RPBE//r2SCAN+rVV10 run on H-covered Si(001)-2×1, reaction GaCH3(g) + H* → GaH(CH3)* (insertion in a surface bond) at a surface Si atom, 2.36 nm² cell (remark: not checked against measurements) finished: initial-state adsorption energy ΔE_ads (negative if energetically favourable) = -0.04 eV, reaction energy ΔE (separated reactants → product) = -0.70 eV